Simulation summary

monoclinic Nb2TiRuO8 (space group P2/m)
functional: TPSS
remark: doubtful: it includes the strain energy of another functional's geometry
E_form: -2.25 eV per atom

monoclinic SnC7 (space group Cm)
functional: rSCAN
remark: doubtful: it includes the strain energy of another functional's geometry
E_form: 0.70 eV per atom